Formula & Space group & Method & Heat of formation [eV/atom] \\
\hline
Y7ScNb8O32 & C2 & r2SCANh & -3.5 \\
YAl31C16Se8S8 & P1 & r2SCAN & -0.6 \\
Ti2Zn2In & Cmmm & r2SCAN & -0.2 \\
PrTa3O9 & P21/m & r2SCAN & -3.3 \\
Ta5Nb2W5 & C2/m & r2SCAN & -0.1 \\
TiTa4S10 & R3m & r2SCAN+rVV10 & -1.2 \\
MnTiSe4 & P2/m & optB88-vdW & -0.8 \\
Pb2La2O7 & Fd-3m & r2SCAN & -2.3 \\
Mg17Al11Pb & Cm & r2SCAN & 0.0 \\
CrAl15Sb12As4 & R3m & r2SCAN+rVV10 & -0.3 \\
HgCd2Se2S & Cmc21 & r2SCAN+rVV10 & -0.6 \\
InV2O6 & C2/m & HSE06 & -2.2 \\
Sb8Te9 & R-3m & r2SCAN+rVV10 & -0.1 \\
La2OSeF2 & R-3m & r2SCAN & -3.8 \\
Ca24Ru5ReO36 & P-3 & r2SCAN & -2.7 \\
K2HfO3 & P63/mcm & r2SCAN & -2.7 \\